Simulation summary

[rMS-RPBEl] Rb2HOBr (P21/m), -1% uniaxial strain along [001]: volume = 30.6 Å³ per atom
[PET-OMAD-S (machine-learned potential)] Ba1 Ga2 Si2 Sr1 (Pmm2): volume = 24.6 Å³ per atom